First-principles data

* CdZnTe2 (P3m1), (11-20) surface, 4.5 Å film: DFT-PBE specific surface energy 0.1 J/m²
* Si2CGe (P3m1), (11-20) face, 7.1 Å thin film: optB86b-vdW (remark: doubtful: it includes the strain energy of another functional's geometry) specific surface energy 1.0 J/m²
* CoOsSb4 (P2/m), (110) face, 11.3 Å thin film: DFT (LDA) specific surface energy 1.2 J/m²
* Pd2Ir (Cmmm), (010) face, 11.6 Å thin film: DFT-PBEsol specific surface energy 2.8 J/m²
* ZnCd2S2Se (Cm), (010) face, 8.0 Å thin film: Stillinger-Weber (force field) specific surface energy 0.9 J/m²
* HfSiC2 (R3m), (11-20) face, 6.6 Å thin film: DFT-PBE specific surface energy 1.5 J/m²
* CsCl-type iron monoaluminide, (110) face, 6.0 Å thin film: DFT (LDA) (remark: doubtful: it includes the strain energy of another functional's geometry) specific surface energy 2.6 J/m²
* magnesium germanium nitride (MgGeN2) (P3m1), (11-20) face, 16.0 Å thin film: MACE-MPA-0 (machine-learned potential) specific surface energy 1.2 J/m²
* zincblende zinc telluride, (110) face, 10.9 Å thin film: MACE-MPA-0 (machine-learned potential) specific surface energy 0.2 J/m² [measured: surface energy = 0.56 J/m² ((110) face, fracture energy, fracture experiments)]
* FeTi2S4 (C2/m), (001) surface, 5.1 Å film: DFT-PBEsol (remark: doubtful) specific surface energy 1.6 J/m²
* GeSb2Te4 (R-3m), (10-11) surface, 7.3 Å film: DFT-PBEsol specific surface energy 0.3 J/m²
* AlSc3N4 (R-3m), (11-20) face, 4.7 Å thin film: PW91 (remark: doubtful: it includes the strain energy of another functional's geometry) specific surface energy 3.0 J/m²
* Al2Si2O7 (C2/c), (001) face, 13.2 Å thin film: rigid-ion Morse (force field) specific surface energy 2.4 J/m²
* Al5P3N2 (R3m), (11-20) face, 5.4 Å thin film: DFT-PBEsol (remark: doubtful: it includes the strain energy of another functional's geometry) specific surface energy 0.9 J/m²
* tantala (Ta2O5) (Cmmm), (010) face, 6.5 Å thin film: r2SCAN+D3(BJ)-ATM specific surface energy 0.9 J/m²
* ε-iron, (10-10) face, 17.0 Å thin film: revPBE (remark: doubtful: it includes the strain energy of another functional's geometry) specific surface energy 3.4 J/m² [measured: Fe (α (bcc), Im-3m): mean surface energy = 2.2 J/m²]